Relaxed structures from a DFT study of interstitial O near the interface of Si4O5N2 on Si(001)

They can include metastable forms and reference structures, such as a clean host or a free molecule. Learned potentials proposed many of the starting structures, and made any amorphous part.

A periodic cell (H6N22O55Si154, charge -2), relaxed in r2SCAN:
237
Lattice="11.5491 0 0 0 11.5491 0 -0.5436 -0.5228 28.8671" pbc="T T T"
O 10.911 7.29 0.164
O 0.411 11.341 0.257
O 3.305 11.32 0.299
Si 10.319 11.422 0.497
Si 9.297 3.836 0.573
O 5.153 6.017 0.585
Si 4.569 7.525 0.647
Si 4.944 11.248 0.638
Si 2.199 3.56 0.663
Si 5.2 3.281 0.838
Si 9.468 7.449 1.017
Si 2.273 7.58 1.016
Si 1.849 11.348 1.105
Si 9.558 1.781 1.801
O 5.567 8.077 1.807
Si 5.473 5.233 2.039
Si 1.784 5.52 2.021
Si 9.551 9.588 1.953
Si 5.486 1.45 2.131
Si 1.832 1.822 2.219
Si 9.371 5.509 2.227
Si 5.536 9.659 2.286
Si 1.817 9.423 2.369
Si 7.583 1.724 3.247
Si 11.35 1.853 3.4
Si 7.385 5.605 3.416
Si 11.395 5.56 3.423
Si 7.618 9.651 3.383
Si 3.643 5.555 3.498
Si 11.337 9.454 3.508
Si 3.692 1.725 3.618
Si 3.687 9.56 3.73
Si 7.479 3.647 4.734
Si 7.497 7.61 4.707
Si 7.583 -0.063 4.809
Si 11.344 7.498 4.814
Si 11.359 11.445 4.781
Si 3.685 3.684 4.911
Si 11.365 3.7 4.851
Si 3.685 7.508 4.872
Si 3.638 11.446 5.04
Si 9.401 7.532 6.14
Si 9.472 -0.108 6.189
Si 1.731 3.685 6.231
Si 5.629 3.679 6.215
Si 9.4 3.7 6.154
Si 1.724 7.535 6.186
Si 5.63 7.556 6.176
Si 1.665 11.431 6.247
Si 5.653 11.429 6.21
Si 5.626 5.629 7.543
Si 9.411 5.627 7.531
Si 1.7 9.474 7.529
Si 5.601 9.485 7.534
Si 9.433 9.479 7.502
Si 1.713 1.782 7.603
Si 5.611 1.769 7.583
Si 9.442 1.795 7.56
Si 1.728 5.628 7.57
Si 3.667 1.755 8.916
Si 7.522 1.762 8.932
Si 11.35 1.78 8.95
Si 3.681 5.641 8.914
Si 7.518 5.635 8.935
Si 11.342 5.633 8.923
Si 3.638 9.498 8.867
Si 7.52 9.495 8.892
Si 11.347 9.491 8.899
Si -0.193 -0.155 10.31
Si 3.644 -0.167 10.283
Si 7.5 -0.164 10.305
Si -0.184 3.699 10.291
Si 3.671 3.682 10.257
Si 7.501 3.685 10.263
Si -0.189 7.593 10.268
Si 3.642 7.601 10.253
Si 7.51 7.592 10.264
Si 9.417 3.647 11.601
Si 1.76 3.659 11.63
Si 5.582 3.699 11.624
Si 1.735 7.569 11.644
Si 9.439 7.629 11.606
Si 5.566 7.677 11.596
Si 1.747 -0.168 11.681
Si 9.429 -0.165 11.665
Si 5.55 -0.15 11.655
Si 9.444 5.634 12.806
Si 5.512 5.717 12.836
Si 9.392 1.749 13.025
Si 5.537 1.768 13.011
Si 1.745 5.594 12.95
Si 1.733 1.758 13.055
Si 1.792 9.467 13.072
Si 5.614 9.54 13.105
Si 9.442 9.496 13.084
Si 7.492 5.8 14.032
Si -0.251 5.446 14.201
Si 3.678 5.701 14.32
Si -0.231 1.647 14.387
Si 7.449 1.744 14.39
Si 3.657 1.827 14.445
Si -0.15 9.393 14.415
Si 3.708 9.483 14.517
Si 7.549 9.64 14.53
Si 7.208 3.89 15.263
Si -0.106 7.324 15.546
Si 7.534 7.557 15.596
Si 11.012 3.567 15.67
Si -0.189 -0.252 15.813
Si 3.736 -0.087 15.821
Si 3.61 3.831 15.751
Si 3.749 7.517 15.873
Si 7.617 0.001 16.067
Si 8.926 3.872 16.704
Si 5.581 4.477 16.817
Si 9.493 7.07 16.77
O 0.482 3.79 16.948
Si 1.749 0.2 17.025
Si 5.784 6.815 16.95
Si 1.734 6.929 16.968
H 1.744 1.692 17.063
Si 5.576 -0.029 17.32
Si 1.926 4.479 17.259
N 9.281 5.407 17.416
Si 9.685 -0.024 17.474
O 8.258 2.749 17.775
O 1.367 7.946 18.228
O 5.362 10.122 18.229
O 6.015 3.964 18.363
N 9.783 7.62 18.421
O 10.256 1.136 18.536
N 5.638 1.346 18.469
O 6.289 6.988 18.517
O 9.497 10.244 18.468
Si 6.873 2.609 18.619
O 2.332 3.84 18.713
Si 9.711 5.986 18.941
Si 1.863 -0.023 19.359
Si 9.407 8.937 19.413
O 11.147 5.441 19.474
O 3.424 8.677 19.606
Si 4.438 9.948 19.573
N 3.57 -0.096 19.655
Si 1.808 8.413 19.701
Si 4.561 1.312 19.849
N 1.084 1.552 19.94
Si 7.153 7.061 19.883
Si 10.903 1.372 20.02
N 7.822 8.661 20.018
O 7.4 2.332 20.123
Si 2.007 3.076 20.108
N 8.494 5.915 20.127
N 1.201 10.029 20.079
N 3.525 2.5 20.691
O 1.355 7.123 20.675
O 7.602 -0.307 20.802
Si 0.451 5.717 20.829
O 10.381 9.063 20.766
O 5.437 9.709 20.824
O 10.647 0.051 20.917
O 10.172 2.544 20.884
H 6.166 6.838 20.942
O 1.334 4.316 21.029
Si 7.043 9.744 21.069
Si 7.086 1.176 21.239
Si -0.095 10.231 21.187
N 5.413 1.115 21.391
Si 9.02 5.649 21.732
N 10.751 5.883 22.037
Si 3.931 1.559 22.14
H 2.985 0.44 22.154
O 8.637 4.16 22.24
Si 9.286 2.684 22.258
O 8.048 1.643 22.452
O 8.102 6.694 22.564
O 7.337 9.274 22.608
O 0.53 10.39 22.689
Si 7.238 7.821 23.322
O 5.647 7.438 23.368
O 10.213 2.454 23.553
O 3.973 2.031 23.697
H 1.263 4.744 23.73
Si 10.96 6.168 23.726
O 10.797 7.753 24.073
Si 1.006 10.895 24.182
H 7.081 4.384 24.332
N 0.862 5.468 24.312
O 3.232 8.09 24.336
O 2.513 -0.069 24.401
O 9.65 5.538 24.467
O 0.061 0.562 24.654
Si 4.714 7.515 24.691
Si 10.49 1.681 24.944
N 7.84 7.752 24.925
Si 3.584 1.027 24.958
N 0.88 9.482 25.132
N 7.112 4.954 25.166
Si 8.386 6.088 25.326
Si 10.905 8.759 25.349
O 4.913 0.248 25.447
O 4.607 6.026 25.366
O 9.794 9.926 25.425
Si 2.203 8.504 25.546
O 9.201 0.93 25.578
N 5.382 8.62 25.823
O 10.99 2.799 25.982
Si 1.352 5.55 25.97
Si 7.063 8.832 26.042
N 7.278 10.554 26.026
O 3.028 1.945 26.163
Si 5.736 5.142 26.169
O 1.816 7.079 26.216
Si 8.903 11.027 26.24
O 2.483 4.469 26.385
O 2.968 9.391 26.645
Si 5.939 -0.089 26.677
O 10.879 7.917 26.721
N 5.1 3.671 26.791
N 8.871 6.157 26.947
Si 3.405 3.292 27.031
N 0.007 5.261 27.007
Si 4.456 9.099 27.18
O 6.494 1.298 27.302
Si -0.391 3.622 27.359
O 6.298 6.04 27.408
Si 10.459 6.513 27.433
O 7.458 8.381 27.555
O 9.238 11.03 27.824
Si 6.081 2.752 27.939
N 5.11 10.525 27.893
Si 7.629 6.795 27.96
O 0.744 2.841 28.185
O 4.356 7.865 28.196
O 9.897 3.599 28.328
O 7.445 3.45 28.45
H 1.211 7.308 28.527
N 3.197 2.996 28.735

A periodic cell (H6N22O55Si154, charge -2), relaxed in r2SCAN:
237
Lattice="11.5491 0 0 0 11.5491 0 -0.5436 -0.5228 28.8671" pbc="T T T"
O 10.909 7.288 0.166
O 0.412 11.341 0.26
O 3.305 11.322 0.298
Si 10.319 11.415 0.503
Si 9.296 3.83 0.567
O 5.147 6.019 0.581
Si 4.569 7.529 0.644
Si 4.945 11.251 0.63
Si 2.2 3.557 0.667
Si 5.196 3.276 0.836
Si 9.467 7.45 1.018
Si 2.275 7.585 1.016
Si 1.851 11.35 1.106
Si 9.562 1.778 1.803
O 5.571 8.079 1.803
Si 5.474 5.231 2.032
Si 1.791 5.523 2.018
Si 9.557 9.587 1.961
Si 5.49 1.448 2.132
Si 1.837 1.822 2.225
Si 9.378 5.507 2.22
Si 5.544 9.663 2.278
Si 1.824 9.427 2.373
Si 7.588 1.723 3.248
Si 11.355 1.853 3.403
Si 7.389 5.605 3.408
Si 11.402 5.562 3.417
Si 7.623 9.653 3.384
Si 3.65 5.56 3.495
Si 11.346 9.457 3.512
Si 3.698 1.725 3.621
Si 3.698 9.566 3.731
Si 7.488 3.651 4.731
Si 7.505 7.609 4.703
Si 7.59 -0.062 4.813
Si 11.377 3.705 4.847
Si 11.356 7.499 4.812
Si 11.37 11.447 4.787
Si 3.695 3.688 4.907
Si 3.696 7.513 4.87
Si 3.651 11.448 5.048
Si 9.413 3.708 6.148
Si 9.411 7.534 6.134
Si 9.481 -0.107 6.193
Si 1.742 3.691 6.228
Si 5.638 3.687 6.21
Si 1.737 7.538 6.186
Si 5.642 7.561 6.176
Si 5.666 11.434 6.223
Si 1.677 11.434 6.254
Si 5.638 5.635 7.542
Si 9.427 5.633 7.528
Si 1.715 9.473 7.535
Si 5.619 9.484 7.542
Si 9.447 9.476 7.5
Si 1.727 1.791 7.603
Si 5.626 1.785 7.586
Si 9.458 1.805 7.553
Si 1.742 5.632 7.57
Si 3.68 1.77 8.917
Si 7.544 1.789 8.928
Si 11.364 1.792 8.949
Si 3.694 5.649 8.915
Si 7.534 5.641 8.929
Si 11.356 5.64 8.923
Si 3.655 9.498 8.876
Si 7.542 9.485 8.9
Si 11.358 9.491 8.901
Si 3.663 -0.154 10.275
Si -0.177 -0.149 10.301
Si 7.527 -0.145 10.274
Si -0.169 3.71 10.294
Si 3.689 3.696 10.262
Si 7.532 3.709 10.276
Si -0.174 7.594 10.275
Si 3.658 7.599 10.268
Si 7.531 7.577 10.28
Si 5.588 -0.148 11.62
Si 9.439 -0.138 11.644
Si 1.773 3.681 11.63
Si 5.606 3.707 11.624
Si 9.447 3.681 11.628
Si 9.462 7.609 11.626
Si 5.585 7.652 11.611
Si 1.763 -0.155 11.67
Si 1.744 7.585 11.658
Si 9.516 5.64 12.891
Si 5.526 5.697 12.881
Si 1.759 1.774 13.038
Si 5.594 1.759 12.977
Si 9.417 1.768 13.021
Si 1.755 5.612 12.966
Si 9.416 9.519 13.035
Si 1.798 9.492 13.077
Si 5.641 9.546 13.067
Si 7.522 5.782 14.059
Si -0.164 5.503 14.328
Si -0.204 1.746 14.377
Si 7.48 1.732 14.392
Si 3.714 1.826 14.382
Si 3.663 5.686 14.351
Si -0.202 9.493 14.352
Si 3.758 9.51 14.48
Si 7.551 9.626 14.519
Si 7.322 3.865 15.301
Si -0.145 7.477 15.551
Si 7.528 7.551 15.61
Si 3.655 3.773 15.728
Si -0.223 -0.154 15.77
Si 3.74 -0.039 15.791
Si 11.237 3.603 15.806
Si 3.793 7.524 15.837
Si 7.609 -0.025 16.063
Si 9.05 3.858 16.767
Si 5.623 4.448 16.821
Si 9.486 7.098 16.79
Si 1.726 7.918 16.877
H 1.765 1.771 17.029
Si 1.731 3.284 17.002
Si 5.783 6.794 16.958
Si 1.74 11.168 16.992
O 1.818 9.521 17.11
Si 5.564 -0.055 17.305
N 9.306 5.429 17.427
Si 9.669 -0.037 17.467
O 8.3 2.766 17.818
O 5.333 10.093 18.212
O 6.027 3.938 18.371
O 1.464 7.435 18.42
N 9.796 7.627 18.439
O 10.219 1.111 18.55
N 5.646 1.319 18.456
O 6.279 6.968 18.525
O 9.507 10.226 18.463
Si 6.89 2.585 18.625
O 1.957 3.684 18.587
Si 9.722 5.998 18.962
Si 1.826 -0.089 19.338
Si 9.396 8.932 19.428
O 11.13 5.418 19.509
N 3.542 -0.135 19.63
O 3.424 8.621 19.631
Si 4.414 9.91 19.562
Si 4.532 1.281 19.81
Si 1.823 8.276 19.767
N 1.039 1.452 19.948
Si 7.145 7.054 19.889
Si 10.861 1.293 20.041
N 7.803 8.66 20.009
O 7.389 2.308 20.135
Si 1.915 2.998 20.067
N 8.489 5.915 20.132
N 1.183 9.921 20.056
N 3.478 2.487 20.602
O 7.569 -0.317 20.817
O 1.345 7.08 20.847
O 10.354 9.005 20.792
O 5.417 9.699 20.817
O 10.615 -0.038 20.916
O 10.145 2.469 20.912
Si 0.443 5.668 20.862
O 1.323 4.254 21.011
H 6.161 6.835 20.95
Si 7.02 9.729 21.069
Si 7.043 1.163 21.249
Si -0.093 10.157 21.183
N 5.364 1.117 21.366
Si 9.004 5.621 21.738
H 2.904 0.48 22.112
Si 3.877 1.575 22.092
N 10.731 5.825 22.059
O 8.602 4.13 22.226
Si 9.244 2.652 22.271
O 7.993 1.626 22.475
O 8.091 6.667 22.576
O 7.319 9.25 22.604
O 0.552 10.355 22.673
Si 7.226 7.8 23.323
O 5.636 7.417 23.37
O 10.169 2.446 23.572
O 3.94 2.033 23.657
H 1.246 4.715 23.749
Si 10.946 6.142 23.736
O 10.788 7.731 24.076
Si 1.006 10.878 24.165
H 7.07 4.374 24.344
N 0.853 5.451 24.321
O 3.222 8.082 24.335
O 2.511 -0.079 24.387
O 9.638 5.518 24.484
O 0.051 0.547 24.617
Si 4.703 7.507 24.692
Si 3.578 1.03 24.93
Si 10.49 1.666 24.947
N 7.829 7.742 24.926
N 0.871 9.473 25.127
N 7.1 4.948 25.175
Si 8.374 6.079 25.334
Si 10.898 8.745 25.345
O 4.915 0.263 25.422
O 4.595 6.023 25.377
O 9.786 9.911 25.426
Si 2.193 8.495 25.544
O 9.212 0.918 25.604
N 5.373 8.621 25.817
O 11.019 2.779 25.977
Si 1.345 5.542 25.975
Si 7.053 8.829 26.038
N 7.272 10.551 26.019
O 3.026 1.946 26.141
Si 5.726 5.139 26.177
O 1.809 7.071 26.218
Si 8.9 11.011 26.248
O 2.476 4.463 26.394
O 2.957 9.386 26.642
Si 5.932 -0.085 26.66
O 10.875 7.907 26.721
N 5.093 3.667 26.794
Si 3.4 3.282 27.027
N -0.002 5.252 27.012
N 8.862 6.155 26.955
Si 4.448 9.102 27.173
O 6.492 1.297 27.292
Si -0.392 3.608 27.355
O 6.29 6.038 27.416
Si 10.452 6.505 27.435
O 7.446 8.381 27.553
O 9.229 11.002 27.833
Si 6.076 2.747 27.937
N 5.1 10.534 27.878
Si 7.621 6.797 27.965
O 0.735 2.835 28.197
O 4.356 7.872 28.195
O 9.881 3.575 28.304
O 7.434 3.448 28.459
H 1.208 7.315 28.529
N 3.193 2.982 28.731

A periodic cell (H6N22O55Si154, charge -1, net moment 1 μB), relaxed in HSE06:
237
Lattice="11.5491 0 0 0 11.5491 0 -0.5436 -0.5228 28.8671" pbc="T T T"
O 10.914 7.271 0.154
O 0.393 11.347 0.332
O 3.303 11.315 0.35
Si 10.3 11.41 0.522
Si 9.301 3.826 0.575
O 5.156 6.026 0.618
Si 4.944 11.243 0.635
Si 2.199 3.562 0.661
Si 4.577 7.533 0.681
Si 5.183 3.287 0.829
Si 9.476 7.436 0.993
Si 2.278 7.581 1.041
Si 1.846 11.347 1.141
Si 9.568 1.782 1.831
O 5.549 8.068 1.873
Si 1.802 5.518 2.043
Si 9.56 9.564 1.972
Si 5.484 1.457 2.137
Si 5.47 5.23 2.055
Si 1.847 1.828 2.243
Si 9.382 5.509 2.228
Si 5.535 9.661 2.305
Si 1.821 9.419 2.398
Si 7.585 1.714 3.27
Si 11.362 1.855 3.424
Si 7.397 5.594 3.426
Si 11.406 5.551 3.434
Si 7.623 9.643 3.399
Si 3.652 5.556 3.524
Si 11.341 9.447 3.529
Si 3.704 1.719 3.642
Si 3.692 9.564 3.757
Si 7.502 3.641 4.744
Si 7.504 7.601 4.713
Si 7.589 -0.072 4.826
Si 11.361 7.488 4.821
Si 11.369 11.443 4.792
Si 3.706 3.68 4.928
Si 11.385 3.699 4.868
Si 3.702 7.508 4.887
Si 3.648 11.446 5.067
Si 9.413 7.522 6.142
Si 9.483 -0.11 6.2
Si 1.752 3.678 6.246
Si 5.651 3.666 6.227
Si 9.422 3.696 6.168
Si 1.739 7.526 6.196
Si 5.646 7.547 6.193
Si 5.667 11.421 6.233
Si 1.671 11.431 6.265
Si 9.427 5.622 7.548
Si 1.714 9.468 7.541
Si 9.454 9.469 7.511
Si 1.729 1.778 7.622
Si 5.637 1.763 7.606
Si 9.465 1.792 7.574
Si 1.752 5.622 7.588
Si 5.656 5.62 7.562
Si 5.625 9.472 7.558
Si 3.686 1.75 8.929
Si 7.553 1.763 8.948
Si 3.705 5.627 8.925
Si 11.361 5.627 8.935
Si 3.655 9.488 8.875
Si 7.55 9.475 8.907
Si 11.364 9.479 8.909
Si 11.371 1.778 8.967
Si 7.543 5.624 8.956
Si -0.166 -0.166 10.314
Si 3.665 -0.174 10.286
Si 7.545 -0.168 10.299
Si -0.166 3.693 10.305
Si 3.692 3.673 10.271
Si 7.537 3.683 10.29
Si -0.165 7.583 10.281
Si 3.668 7.591 10.262
Si 7.546 7.573 10.288
Si 5.593 -0.157 11.631
Si 9.452 3.648 11.636
Si 1.778 3.654 11.648
Si 5.608 3.687 11.636
Si 9.475 7.599 11.642
Si 5.595 7.658 11.611
Si 1.768 -0.177 11.692
Si 9.46 -0.171 11.676
Si 1.756 7.557 11.665
Si 9.516 5.616 12.875
Si 5.539 5.697 12.858
Si 5.577 1.746 13.001
Si 9.438 1.742 13.042
Si 1.765 5.583 12.975
Si 1.748 1.747 13.068
Si 1.81 9.459 13.09
Si 5.653 9.544 13.081
Si 9.466 9.488 13.085
Si 7.528 5.781 14.039
Si -0.177 5.428 14.3
Si 3.693 5.686 14.325
Si -0.203 1.651 14.425
Si 7.482 1.718 14.378
Si 3.696 1.789 14.421
Si -0.144 9.383 14.423
Si 3.762 9.496 14.48
Si 7.569 9.634 14.518
Si 7.321 3.861 15.271
Si -0.09 7.338 15.601
Si 7.542 7.549 15.585
Si 3.646 3.785 15.717
Si -0.17 -0.268 15.825
Si 3.725 -0.101 15.828
Si 11.246 3.547 15.809
Si 3.784 7.537 15.816
Si 7.624 -0.005 16.069
Si 9.046 3.856 16.745
Si 5.627 4.461 16.794
Si 9.487 7.081 16.786
H 1.726 1.67 16.914
Si 5.785 6.817 16.939
Si 1.698 4.106 17.002
Si 1.767 7.512 17.034
Si 1.74 0.165 17.055
Si 5.568 -0.027 17.325
N 9.253 5.425 17.404
Si 9.691 -0.051 17.491
O 8.288 2.75 17.765
O 1.393 8.92 17.832
O 5.364 10.138 18.223
O 6.047 3.964 18.332
N 5.636 1.366 18.429
N 9.755 7.619 18.427
O 9.434 10.211 18.437
O 1.999 3.585 18.514
O 2.037 6.779 18.458
O 6.289 6.988 18.491
O 10.241 1.089 18.561
Si 6.891 2.603 18.605
Si 9.652 5.99 18.95
Si 1.825 -0.059 19.395
Si 1.81 8.305 19.4
Si 9.382 8.936 19.432
O 11.048 5.379 19.464
N 3.556 -0.077 19.606
O 3.425 8.683 19.558
Si 4.402 9.951 19.556
Si 4.524 1.335 19.796
Si 7.113 7.077 19.886
N 1.034 1.502 19.99
Si 1.909 3.047 20.043
N 7.788 8.669 20.022
Si 10.87 1.302 20.071
O 7.398 2.318 20.104
N 8.44 5.923 20.131
N 1.214 10.017 20.084
N 3.472 2.536 20.596
O 1.133 7.26 20.627
Si 0.421 5.773 20.748
O 7.553 -0.297 20.831
O 10.351 9.054 20.758
O 5.402 9.731 20.815
O 10.127 2.48 20.914
O 1.337 4.368 20.909
H 6.106 6.861 20.928
O 10.615 -0.012 20.957
Si 6.999 9.75 21.07
Si 7.036 1.191 21.235
Si -0.066 10.179 21.171
N 5.36 1.175 21.343
Si 9.004 5.644 21.726
N 10.732 5.877 22.016
H 2.906 0.51 22.1
Si 3.872 1.61 22.075
O 8.625 4.155 22.233
Si 9.239 2.666 22.272
O 7.968 1.668 22.465
O 8.075 6.677 22.572
O 7.294 9.262 22.606
O 0.515 10.347 22.703
Si 7.212 7.811 23.312
O 5.625 7.424 23.381
O 10.145 2.427 23.583
O 3.95 2.035 23.654
H 1.356 4.877 23.667
Si 10.948 6.171 23.694
O 10.782 7.751 24.078
Si 0.998 10.876 24.163
H 7.07 4.387 24.336
N 0.84 5.464 24.307
O 2.502 -0.067 24.383
O 3.221 8.078 24.364
O 9.647 5.544 24.46
O 0.047 0.539 24.648
Si 4.703 7.508 24.701
Si 3.577 1.032 24.914
Si 10.479 1.65 24.949
N 7.815 7.748 24.921
N 0.878 9.477 25.149
N 7.111 4.949 25.172
Si 8.381 6.093 25.305
Si 10.905 8.747 25.35
O 4.902 0.253 25.432
O 4.608 6.024 25.388
O 9.78 9.896 25.474
O 9.207 0.906 25.627
Si 2.188 8.486 25.565
N 5.369 8.614 25.84
O 10.995 2.758 25.997
Si 1.337 5.538 25.953
Si 7.051 8.827 26.04
N 7.265 10.548 26.047
O 3.046 1.948 26.14
Si 5.741 5.142 26.172
O 1.812 7.057 26.236
Si 8.896 11.005 26.268
O 2.469 4.46 26.385
Si 5.917 -0.09 26.662
O 10.893 7.898 26.723
O 2.951 9.352 26.685
N 5.098 3.675 26.803
N 8.868 6.159 26.933
Si 3.402 3.288 27.009
N -0.005 5.239 26.998
Si 4.449 9.091 27.192
O 6.462 1.29 27.313
Si -0.404 3.604 27.351
O 6.301 6.019 27.431
Si 10.457 6.499 27.415
O 7.449 8.373 27.555
Si 6.068 2.747 27.935
Si 7.632 6.791 27.94
N 5.09 10.531 27.896
O 9.217 11.006 27.864
O 0.707 2.839 28.227
O 9.878 3.588 28.322
O 4.385 7.894 28.259
O 7.424 3.413 28.505
H 1.214 7.288 28.552
N 3.185 2.996 28.729

A periodic cell (H6N22O55Si154, charge -2), relaxed in HSE06:
237
Lattice="11.5491 0 0 0 11.5491 0 -0.5436 -0.5228 28.8671" pbc="T T T"
O 10.907 7.277 0.149
O 3.297 11.319 0.346
O 0.387 11.351 0.327
Si 10.294 11.414 0.518
Si 9.295 3.83 0.57
O 5.145 6.031 0.615
Si 4.939 11.248 0.629
Si 2.193 3.565 0.657
Si 4.57 7.54 0.677
Si 5.175 3.291 0.823
Si 9.469 7.441 0.99
Si 2.27 7.583 1.038
Si 1.84 11.351 1.138
Si 9.563 1.786 1.828
O 5.547 8.073 1.865
Si 1.797 5.52 2.043
Si 9.555 9.568 1.97
Si 5.477 1.461 2.132
Si 5.462 5.234 2.051
Si 1.841 1.832 2.24
Si 9.377 5.512 2.224
Si 5.529 9.666 2.301
Si 1.815 9.422 2.395
Si 7.578 1.717 3.269
Si 11.356 1.858 3.422
Si 7.39 5.596 3.424
Si 11.399 5.553 3.435
Si 7.617 9.646 3.397
Si 3.647 5.559 3.524
Si 11.336 9.449 3.527
Si 3.698 1.723 3.639
Si 3.687 9.568 3.754
Si 7.496 3.643 4.745
Si 7.498 7.602 4.712
Si 7.583 -0.07 4.824
Si 11.354 7.491 4.822
Si 11.364 11.445 4.792
Si 3.701 3.682 4.929
Si 11.377 3.7 4.87
Si 3.698 7.513 4.887
Si 3.641 11.449 5.064
Si 9.407 7.525 6.145
Si 9.477 -0.109 6.2
Si 1.746 3.68 6.248
Si 5.645 3.667 6.229
Si 9.414 3.695 6.173
Si 1.734 7.529 6.197
Si 5.641 7.55 6.194
Si 5.66 11.423 6.231
Si 1.666 11.433 6.264
Si 1.709 9.471 7.543
Si 9.448 9.473 7.516
Si 1.724 1.777 7.624
Si 5.629 1.761 7.607
Si 9.457 1.788 7.58
Si 1.746 5.625 7.59
Si 5.65 5.622 7.565
Si 9.421 5.625 7.552
Si 5.619 9.477 7.56
Si 3.68 1.747 8.933
Si 3.699 5.63 8.928
Si 11.357 5.63 8.938
Si 3.65 9.491 8.879
Si 7.542 9.482 8.914
Si 11.36 9.481 8.913
Si 7.542 1.755 8.954
Si 11.366 1.776 8.971
Si 7.537 5.627 8.961
Si -0.17 -0.166 10.323
Si 3.659 -0.176 10.296
Si 7.533 -0.169 10.324
Si -0.169 3.693 10.305
Si 3.686 3.673 10.271
Si 7.53 3.679 10.286
Si -0.168 7.586 10.286
Si 3.661 7.595 10.266
Si 7.539 7.58 10.291
Si 9.446 3.649 11.63
Si 5.603 3.683 11.633
Si 9.469 7.608 11.643
Si 5.588 7.66 11.616
Si 1.764 -0.182 11.705
Si 5.575 -0.169 11.662
Si 9.46 -0.168 11.692
Si 1.774 3.658 11.652
Si 1.752 7.559 11.674
Si 9.505 5.618 12.858
Si 5.531 5.693 12.851
Si 5.568 1.751 13.012
Si 1.756 5.586 12.981
Si 1.752 1.749 13.071
Si 9.453 1.753 13.052
Si 1.797 9.456 13.11
Si 5.62 9.523 13.119
Si 9.472 9.489 13.1
Si 7.52 5.781 14.026
Si -0.202 5.461 14.285
Si 3.697 5.677 14.322
Si -0.186 1.688 14.446
Si 7.487 1.728 14.372
Si 3.689 1.806 14.44
Si -0.148 9.358 14.455
Si 3.724 9.443 14.54
Si 7.563 9.624 14.519
Si 7.33 3.867 15.272
Si -0.004 7.326 15.646
Si 7.551 7.538 15.582
Si 3.6 3.802 15.743
Si -0.157 -0.257 15.812
Si 3.732 -0.106 15.819
Si -0.241 3.599 15.82
Si 3.705 7.464 15.886
Si 7.633 0.001 16.054
Si 9.086 3.861 16.719
Si 9.523 7.079 16.75
Si 5.62 4.464 16.78
H 1.738 1.68 16.946
Si 5.774 6.82 16.92
Si 1.755 0.185 17.045
Si 1.696 4.412 17.052
Si 5.583 -0.007 17.313
Si 1.807 6.936 17.252
N 9.276 5.424 17.392
Si 9.705 -0.037 17.477
O 8.312 2.758 17.743
O 1.184 8.369 18.003
O 5.4 10.171 18.233
O 6.071 3.983 18.321
N 5.655 1.395 18.406
N 9.706 7.628 18.401
O 9.434 10.229 18.422
O 1.958 3.638 18.492
O 6.302 7.002 18.47
O 10.245 1.101 18.554
Si 6.917 2.624 18.581
O 2.486 6.617 18.749
Si 9.653 6.009 18.932
Si 1.84 -0.059 19.39
Si 9.392 8.948 19.409
O 11.069 5.435 19.457
Si 1.931 8.103 19.461
N 3.577 -0.032 19.584
O 3.454 8.751 19.576
Si 4.428 10.006 19.561
Si 4.535 1.381 19.764
Si 7.123 7.097 19.86
N 1.045 1.515 19.964
Si 1.903 3.068 19.999
N 7.799 8.687 20.02
Si 10.885 1.31 20.058
O 7.423 2.33 20.084
N 8.445 5.933 20.123
N 1.242 10.044 20.068
N 3.474 2.57 20.566
O 1.164 7.214 20.721
O 10.368 9.065 20.729
O 7.569 -0.279 20.834
Si 0.421 5.747 20.776
O 5.418 9.78 20.83
O 10.139 2.491 20.908
O 1.307 4.337 20.933
H 6.12 6.883 20.91
O 10.622 0.003 20.954
Si 7.016 9.768 21.066
Si -0.042 10.192 21.128
Si 7.044 1.211 21.215
N 5.369 1.219 21.319
Si 8.993 5.644 21.714
Si 3.871 1.639 22.04
N 10.717 5.861 22.024
H 2.908 0.536 22.072
O 8.616 4.157 22.228
Si 9.243 2.673 22.256
O 7.969 1.68 22.456
O 8.072 6.669 22.582
O 7.304 9.269 22.605
O 0.508 10.342 22.688
Si 7.212 7.817 23.301
O 5.623 7.433 23.375
O 3.947 2.046 23.632
O 10.142 2.436 23.578
H 1.356 4.889 23.659
Si 10.936 6.165 23.693
O 10.771 7.745 24.079
Si 0.992 10.877 24.136
H 7.066 4.392 24.333
N 0.832 5.461 24.305
O 2.496 -0.061 24.365
O 3.216 8.082 24.358
O 9.644 5.54 24.476
O 0.043 0.538 24.639
Si 4.699 7.515 24.693
Si 3.572 1.041 24.887
Si 10.477 1.652 24.936
N 7.807 7.752 24.918
N 0.872 9.481 25.138
N 7.105 4.952 25.172
Si 8.373 6.099 25.302
Si 10.901 8.75 25.341
O 4.894 0.261 25.419
O 4.603 6.032 25.384
O 9.773 9.897 25.473
O 9.205 0.909 25.62
Si 2.18 8.491 25.554
N 5.362 8.621 25.835
Si 1.329 5.542 25.948
O 10.993 2.756 25.992
Si 7.044 8.832 26.034
N 7.258 10.554 26.042
O 3.043 1.956 26.12
Si 5.735 5.149 26.168
O 1.806 7.061 26.229
Si 8.891 11.01 26.261
O 2.462 4.467 26.386
Si 5.907 -0.084 26.649
O 10.889 7.904 26.72
O 2.942 9.355 26.679
N 5.091 3.682 26.8
N 8.859 6.168 26.932
Si 3.396 3.29 26.999
N -0.013 5.243 26.994
Si 4.44 9.096 27.185
O 6.452 1.296 27.305
Si -0.412 3.607 27.343
O 6.293 6.025 27.429
Si 10.45 6.505 27.41
O 7.438 8.381 27.552
Si 6.059 2.752 27.929
Si 7.624 6.799 27.937
N 5.08 10.539 27.887
O 9.21 11.011 27.859
O 0.698 2.845 28.225
O 9.867 3.589 28.311
O 4.376 7.901 28.254
O 7.415 3.415 28.503
H 1.208 7.288 28.548
N 3.177 2.995 28.72
